Simulation summary

Pt2S2SeTe (P2/m), neutral Te vacancy, 24-atom cell, from the pure elements by optB88-vdW (remark: doubtful: it includes the strain energy of another functional's geometry) → formation energy 0.92 eV
MgCd6Se6Te (No. 160), neutral tellurium self-interstitial, 42-atom cell, chemical potentials of the pure elements by HSE06 (remark: doubtful: it includes the strain energy of another functional's geometry) → formation energy 2.02 eV
Sn3Ge3Se2Te4 (No. 1), neutral hydrogen interstitial, 24-atom cell, chemical potentials of the pure elements by r²SCAN+rVV10 → formation energy 1.16 eV
Pb3CdSn3Te7 (No. 1), neutral antisite tellurium on the lead sublattice (site 2 of 3), 28-atom cell, chemical potentials of the pure elements by r²SCAN+rVV10+SOC (remark: doubtful: it includes the strain energy of another functional's geometry) → formation energy 1.29 eV
Sr2Au3Ga (Pmm2), neutral Au vacancy (next to 1 Au and 2 Ga), 24-atom cell, from the pure elements by PET-OMAD-S (machine-learned potential) → formation energy 1.50 eV
Ga6NPAs4 (No. 8), neutral antisite arsenic on the gallium sublattice (site 4 of 6), 36-atom cell, chemical potentials of the pure elements by PBEsol → formation energy 1.56 eV
InAl4P4Sb (No. 160), neutral missing phosphorus atom (site 4 of 4), 40-atom cell, chemical potentials of the pure elements by SevenNet-l3i5 (machine-learned potential) → formation energy 3.10 eV
BaRh3Ge2 (Imma), neutral Rh vacancy (site 1 of 2), 36-atom cell, from the pure elements by optB88-vdW (remark: doubtful: it includes the strain energy of another functional's geometry) → formation energy 0.67 eV